First-principles data

r2SCAN+rVV10 gives SnLa$_{3}$S$_{2}$ (Immm, No. 71) an elastic stiffness C44 of 20.3 GPa, an elastic stiffness C55 of 73.6 GPa and an elastic stiffness C66 of 26.6 GPa. r2SCAN gives BiBa$_{3}$NaO$_{6}$ (R$\bar{3}$c, No. 167) a 2p-projected electron count per O site in the occupied bands of 5.2 and an occupied O 2p band centre relative to the VBM of -1.11 eV. r2SCAN gives HfVCo4 (F-43m) an electronic DOS at the Fermi energy of 0.85 per eV per atom. r2SCAN gives IrLuSr$_{3}$O$_{6}$ (R$\bar{3}$c, No. 167) an in-plane electron effective mass m*$_{ab}$ of 0.88 m0 and an effective electron mass in the c direction of 0.60 m0. r2SCAN predicts that Ga$_{3}$RhSr$_{4}$ (Pmm2, No. 25) has an optical absorption per unit volume of a small spherical particle in water between 400 and 700 nm of 25 μm²/μm³ and an optical absorption per unit volume of a small spherical particle in water between 700 and 1350 nm of 7.4 μm²/μm³. r2SCAN predicts that Al$_{6}$Ga$_{12}$Cr (P$\bar{1}$, No. 2) has a magnetic moment per atom of 0.00 Bohr magnetons per atom. r2SCAN predicts that La2Mn3FeGe4 (P-4m2) has a slope of ln(magnetic moment) vs. ln(volume) of 0.60 and a B of 80.9 GPa. r2SCAN gives Co$_{2}$CaAsP (I4mm, No. 107) an unscreened Drude plasma frequency ħω_p of 4.21 eV, a lowest of the three principal unscreened plasma energies of 4.00 eV, a lowest plasmon energy of 17.94 eV, a solar-weighted absorptance of an optically thick sample of 49 %, a visible transmittance T$_{vis}$ at a film thickness of 10 nm of 32 % and a width of the hyperbolic region of 0.00 eV. r2SCAN+rVV10 predicts that Tl$_{2}$CsSbCl$_{6}$ (R3, No. 146) has an E above hull of 81 meV/atom, a crystal binding energy relative to isolated atoms of 2.97 eV per atom, a crystallographic density D$_{x}$ of 4.30 g/cm^3 and a SOC-corrected formation energy of -1.318 eV per atom. r2SCAN+rVV10 gives C$_{12}$H$_{8}$CuN$_{2}$O$_{4}$ (Cc, No. 9) a calculated band gap E$_{g}$ of 1.86 eV. r2SCAN+rVV10 gives La$_{2}$SbN (P4/nmm, No. 129) an imaginary part of the interband dielectric function at 3 eV of 9.7 and an imaginary part of the interband dielectric function at 5 eV of 9.0. r2SCAN predicts that PdIr$_{3}$Ti$_{4}$ (Pmma, No. 51) has an average net Bader charge per Ti atom of 1.50 e, an average net Bader charge per Ir atom of -1.65 e and an average net Bader charge per Pd atom of -1.04 e. r2SCAN+U+rVV10 predicts that MoCu$_{2}$CsBr$_{8}$ (C2/m, No. 12) has a magnetic moment per atom of 0.08 Bohr magnetons per atom. r2SCAN gives Ga$_{2}$Ta$_{3}$TiC$_{2}$ (P3m1, No. 156) a main component V$_{zz}$ of the EFG tensor at Ti of 1.69 ×10²¹ V/m², an electric field gradient asymmetry η at the titanium nucleus of 0.00, an unsigned quadrupole coupling constant (QCC) of Ti of 10.1 MHz and a highest Ti NQR frequency of 2.16 MHz. r2SCAN+rVV10 gives Sc$_{3}$Y$_{5}$Sb$_{8}$ (R$\bar{3}$m, No. 166) a density of states at the Fermi level with spin-orbit coupling of 0.13 per eV per atom. r2SCAN predicts that Pd$_{8}$Fe$_{2}$Ge (C2/m, No. 12) has a 4p-projected electron count per Ge site in the occupied bands of 2.7 and an occupied Ge 4p band center relative to the Fermi level of -4.21 eV. r2SCAN gives IrRh$_{2}$CaC (P4/mmm, No. 123) a reflectivity for light of wavelength 450 nm of 53 %, a reflectivity for light of wavelength 550 nm of 56 %, a reflectivity for light of wavelength 633 nm of 58 % and a reflectivity for light of wavelength 650 nm of 58 %. r2SCAN gives La2NiGa3 (Cm) a main component V$_{zz}$ of the EFG tensor at Ni of -2.44 ×10²¹ V/m², an electric field gradient asymmetry η at the nickel nucleus of 0.48, an unsigned quadrupole coupling constant (QCC) of Ni of 9.55 MHz and a highest Ni NQR frequency of 4.96 MHz. r2SCAN+rVV10 predicts that NpSc$_{2}$Ag$_{2}$Se$_{6}$ (C2/m, No. 12) has a conduction-band effective mass of 5.60 m0. r2SCAN gives ZnIr$_{6}$Rh$_{5}$ (Immm, No. 71) a 4d-projected electron count per Rh site in the occupied bands of 8.2, an occupied Rh 4d band center relative to the Fermi level of -3.35 eV, a 5d-projected electron count per Ir site in the occupied bands of 7.9, an occupied Ir 5d band center relative to the Fermi level of -3.50 eV, a 3d-projected electron count per Zn site in the occupied bands of 10 and an occupied Zn 3d band center relative to the Fermi level of -7.27 eV. r2SCAN gives Ba5NiAu (C2/c) an unscreened plasma frequency of 1.36 eV, an rms band velocity at the Fermi level of 2.49 ×10⁵ m/s, a ρλ of 69.4 ×10⁻¹⁶ Ω m², a ħω_p,min of 1.21 eV, a plasma frequency along the direction where it is highest of 1.50 eV and a ρλ product along the best axis of 58.6 ×10⁻¹⁶ Ω m². r2SCAN predicts that V2Cr8Fe (C2/m) has a calculated band gap E$_{g}$ of 0.00 eV. r2SCAN gives K2CaAs2O7 (P21/c) an average Bader volume of K of 19.7 Å3, an average Bader volume of Ca of 12.1 Å3, an average Bader volume of As of 7.9 Å3 and an average Bader volume of O of 17.4 Å3. r2SCAN+U gives CeCm3(PO4)4 (Cm) a conduction-band density-of-states effective mass of 15 m0, a N$_{c}$ at 300 K of 1.4e+21 per cm³, a spacing of the two lowest conduction bands in the spin channel of the CBM of 0.06 eV, an energy separation to the opposite-spin conduction band minimum of 0.51 eV, a valence-band density-of-states effective mass of 21 m0 and a VB effective density of states at 300 K of 2.4e+21 per cm³. r2SCAN gives GaInAgZr (Pmmm, No. 47) a 5p-projected electron count per In site in the occupied bands of 2.2, an occupied In 5p band center relative to the Fermi level of -3.39 eV, a 4s-projected electron count per Ga site in the occupied bands of 1.2, an occupied Ga 4s band center relative to the Fermi level of -6.33 eV, a 4p-projected electron count per Ga site in the occupied bands of 2.3 and an occupied Ga 4p band center relative to the Fermi level of -2.94 eV. r2SCAN gives MoGe (P2$_{1}$3, No. 198) an elastic stiffness C11 of 361 GPa, an elastic stiffness C12 of 121 GPa and an elastic stiffness C44 of 112 GPa. HSE06 predicts that Ba$_{3}$Si$_{4}$As$_{6}$ (P2$_{1}$/m, No. 11) has a calculated band gap E$_{g}$ of 0.91 eV. r2SCAN shifted to the HSE06 gap gives Tl$_{2}$Zn(SeO$_{4}$)$_{2}$·6H$_{2}$O (P2$_{1}$/c, No. 14) a long-wavelength refractive index of 1.69, an ε$_{∞}$ of 2.86, a RI at 589 nm of 1.72, a Δn (long-wavelength limit) of 0.008, a birefringence value (Δn) at λ = 589 nm of 0.008 and an Abbe number of 39. When it is measured, the refractive index is 1.6615 (at 589 nm, greatest principal value) and the size of the birefringence is 0.0201 (monoclinic Tutton's salt, single crystal, at 589 nm). r2SCAN predicts that InIr$_{2}$Sc$_{3}$ (P4/mmm, No. 123) has an unscreened Drude plasma frequency ħω_p of 3.78 eV, a lowest of the three principal unscreened plasma energies of 3.48 eV, a lowest plasmon energy of 12.31 eV, a Q$_{LSP}$ (−ε′/ε″) at 633 nm of 0.19, a solar-weighted absorptance of an optically thick sample of 44 % and a visible transmittance T$_{vis}$ at a film thickness of 10 nm of 31 %. r2SCAN predicts that VAg$_{8}$S$_{6}$ (Pmn2$_{1}$, No. 31) has a V local moment of 1.03 μ_B. r2SCAN gives YAg7F12 (P-1) an effective mass of electrons (12° from the normal to the a–c plane) of 2.7 m0 and a m$_{e}$* at 20° from [10$\bar{1}$] of 18 m0. r2SCAN+rVV10 predicts that Cu$_{2}$CsBrCl$_{2}$ (P2$_{1}$/m, No. 11) has an elastic stiffness C11 of 30.1 GPa, an elastic stiffness C12 of 17.0 GPa, an elastic stiffness C13 of 12.1 GPa, an elastic stiffness C22 of 33.8 GPa, an elastic stiffness C23 of 19.7 GPa and an elastic stiffness C33 of 30.0 GPa.